Simulation summary

formula & system & functional & remark & result \\
\hline
CH$_3$OH* → CH$_2$OH* + H* on Ir(211) at a MeCp precoverage of 1.6 nm⁻² & in-plane cell area 1.82 nm² & harmonic transition-state theory on r2SCAN+rVV10//rev-vdW-DF2 & the same calculation in rev-vdW-DF2 missed its lab check on clean surfaces' barriers & log10 k$_{fwd}$ (s⁻¹) at 200 °C 8.1; log10 k$_{fwd}$ (s⁻¹) at 300 °C 8.9; log10 k$_{fwd}$ (s⁻¹) at 400 °C 9.4; base-10 logarithm of the per-site reverse rate constant in s⁻¹ at 300 °C and unit coverages 1.1 \\
reaction SiH3SiH2* → SiH3* + SiH2* on Si-terminated IrSi(011) (axes b < a < c) precovered with 10.2 F per nm² & in-plane cell area 1.57 nm² & harmonic transition-state theory on r2SCAN+rVV10//rev-vdW-DF2 & the same calculation in rev-vdW-DF2 missed its lab check on clean surfaces' barriers; the surface itself rearranges; the layer rearranges into a lower form than its reference; an adsorbed state may be short-lived; the layer has a lower arrangement that the search missed; counts from the reactant's rearranged layer; the top may be too high, as its layer is in a higher form than the reactant's; the search may have missed a lower arrangement of the layer; may include a further rebuilding of the surface; the barrier may be far too high, as the top wasn't joined to the reactant; no saddle, as the path falls straight to the products & log10 k$_{fwd}$ (s⁻¹) at 200 °C -5.4; log10 k$_{fwd}$ (s⁻¹) at 300 °C -2.5; log10 k$_{fwd}$ (s⁻¹) at 400 °C -0.4 \\